First-principles data

Formula & Symmetry & System & Method & ΔH$_{f}$ [eV per atom] & observed \\
\hline
NbWSi & P$\bar{6}$2m, #189 & - & DFT-r2SCAN & -0.47 & - \\
Hf$_{16}$AgC$_{12}$S$_{8}$ & P2/m, #10 & - & DFT-r2SCAN & -1.23 & - \\
Na5Ca7Co4N12 & Pm & - & DFT-r2SCAN & -0.52 & - \\
Au$_{3}$Ti$_{6}$N$_{4}$ & P$\bar{3}$1m, #162 & no spin & DFT-r2SCAN & -1.37 & - \\
Bi4Cu4O4S5 & I4/mmm & - & r2SCAN+rVV10 & -0.73 & - \\
VMnP & P4/nmm, #129 & - & r2SCAN+rVV10 & -0.74 & - \\
BiIn7Ga16N24 & Pm & - & DFT-HSE06 & -0.28 & - \\
B8 magnesium telluride & - & - & r2SCAN+rVV10 & -1.00 & MgTe (phase not stated): formation enthalpy = -50 kcal/mol, or -1.08 eV/atom (298 K) \\